DFT results

Calculations on Pd_Cu (next to 3 Cu and 3 Si) in Ca2 Cu4 Ge1 Si1 (P-3m1) (1 of 16 replaced) with r2SCAN+SOC (remark: doubtful: it includes the strain energy of another functional's geometry) yield a substitutional energy of -0.89 eV. Calculations on Ga_Ge in Cu2 Fe1 Ge1 Se4 (Fmm2) (1 of 4 replaced) with SevenNet-l3i5 (machine-learned potential) yield a substitutional energy of -0.90 eV.